Within HSE06 on r2SCAN geometries, an O atom (bonded to 1 In and 2 Ga; to 1 In, 2 Ga and 1 Zn without the defect; 2.53 Å from the defect) at an O vacancy holding one H (charge +1; as H on metal; the missing O was bonded to 1 In, 1 Ga and 1 Zn; nearest metals Zn at 1.9 Å, Ga at 2.0 Å, In at 2.2 Å, Ga at 2.6 Å and Ga at 2.9 Å) in amorphous form of InGaZnO4 (remark: such values missed their lab check; a learned potential made the glass) is found to have a nuclear quadrupole coupling constant C_Q of ¹⁷O of 5.15 MHz. The reaction Si-O + HF → Si-F + H-O of one molecule with one Si-O bond in amorphous Si36O75H6 cell representing SiO2 with one OH per six silicon atoms (one site chosen for a low-lying TS, d(Si–O) = 1.64 Å, ∠Si–O–Si = 120°, 4 O on the attacked Si, 2 Si on the leaving O) was studied in rev-vdW-DF2 on r2SCAN+rVV10 geometries (remark: barely checked against measurements; the glass is a bond-switching model; probably about 0.2 eV too low, to judge by coupled cluster on molecules; counted from a lower form of the glass), where its saddle-point energy (isolated molecule + pristine glass taken as zero) equals 0.56 eV. Within r2SCAN molecular dynamics, one impact of a neutral 6.8 eV Xe atom on bare (111) face of Pt (incident angle 45° (0° = normal), undeflected path 1.31 Å from one Pt and 1.61 Å from a second, both in the topmost layer, sample at 0 K) (remark: one trajectory, not a mean) is found to have a total kinetic energy of the atoms remaining at the end of the 422 fs trajectory of 0.99 eV, a net potential energy gained by the end of the 422 fs simulation of 0.97 eV and a total energy absorbed by the damping that represents the bulk at the final time of 422 fs of 0.66 eV. free-standing wz-ZnO(10-10) (bulk space group P6_3mc, thickness of 6 cation layers) (2×1 cell, with 1 × (O replaced by 2 F) on each face per 34 Å² cell) was studied in PBEsol on r2SCAN+rVV10 geometries (remark: not checked against measurements), where its surface energy σ (mean of both faces, relative to the crystal and free HF and H2O at 0 K) equals 0.37 J/m², its energy relative to the bulk wurtzite (P63mc) phase and free HF and H2O at 0 K equals 65.0 meV per cation, its oxygen-to-fluorine substitution energy of the bare film per O replaced by 2 F (reactant HF, byproduct H2O, negative if favorable) equals -1.317 eV and its vacuum-level difference ΔE_vac between the two sides (absolute value) equals 0.01 eV. Within a collision-limit estimate on r2SCAN-D4//PBE0-D3(BJ), the gas-phase reaction Mo(NtBu)2(OH)2 → Mo(NtBu)2(OH) + OH (remark: not checked against measurements) is found to have an upper bound on log10(k∞/s⁻¹) at 200 °C of -28.6, an upper bound on log10(k∞/s⁻¹) at 300 °C of -20.3 and an upper bound on log10(k∞/s⁻¹) at 400 °C of -14.5. The model's 3 Si atoms bonded to three Si and one N in the Si0.75Ge0.25 in a stack of nitrided SiO2 on Si0.75Ge0.25(110) strained to Si was studied in PBEsol on HSE06 geometries (remark: atoms' shifts narrowly missed their lab check; one small model of the interface; the frozen core made Si's shifts 12% too large in test molecules), where its mean Si 2p chemical shift (initial state) from the average binding energy in the bulk-like Si0.75Ge0.25 region equals 0.17 eV, its minimum initial-state Si 2p core-level shift relative to the mean line inside the Si0.75Ge0.25 equals -0.17 eV and its max ΔBE(Si 2p), initial state only, vs. the mean line inside the Si0.75Ge0.25 equals 0.46 eV. Within B3LYP-D4/C-PCM with no outer waters, [Co(NH3)6]²⁺ in aqueous solution (octahedral, S = 3/2) is found to have a Co–N(ammine) bond distance of 2.204 Å. tetragonal (P42/nmc) ZrO2 with Ce on 6.25% of the cation sites (clamped to the polar phase's (001) plane at -1% biaxial strain, in its own lowest orientation, one quasi-random Zr30Ce2O64 cell) was studied in r2SCAN+rVV10, where its average volume per cation equals 33.76 Å3 and its average in-plane normal stress, (σ1 + σ2)/2, tension positive equals -2.6 GPa. the bond scission of adsorbed CH2NH that gives CH2* and NH* on the Si-terminated (110) surface of Mo3Si was studied in optB88-vdW//rev-vdW-DF2 (remark: the same calculation in rev-vdW-DF2 missed its lab check), where its intrinsic activation energy of the surface step, from the adsorbed reactant equals 1.37 eV and its transition-state level on the energy profile, with the gas-phase reactant as zero equals -0.29 eV. A surface Ir atom (bonded to 9 Ir, and to C of the adsorbate; 0.1 Å above the adsorbate-free surface's top heavy atom) beside the adsorbed product of the step NMe2* → NMe* + CH3* (earlier: NMe2 is adsorbed alone) on Ir(111) (clean surface) (at a coverage of 0.98/nm²) was studied in PBEsol ΔSCF on r2SCAN+rVV10 geometries (remark: its lab check passed, but had no case like this; the product may have lower forms), where its iridium 4f7/2 electron binding energy below the Fermi level after calibration against a single experimental peak equals 60.45 eV and its Ir 4f7/2 chemical shift referenced to the substrate's own Ir 4f7/2 line equals -0.36 eV. Within scalar-relativistic ωB97M-V, a single gas-phase pair of neutral S and Ir atoms (lowest-energy spin-unrestricted solution found) (remark: unlike r2SCAN's) is found to have a number of excess majority-spin electrons at a distance of 1.8 Å of 1. the pre-reactive complex in the gas-phase reaction of MoCl5 with Si(OH)(OSiH3)3 to give Mo(OH)Cl4 and SiCl(OSiH3)3 (doublet; second reactant: a molecular model of a lone silanol; surface modeled: silica) was studied in PW6B95-D3(BJ)//ωB97X-D3(BJ) (remark: not checked against measurements), where its relative enthalpy at 298 K (vs. separated reactants) equals -78.8 kJ mol⁻¹.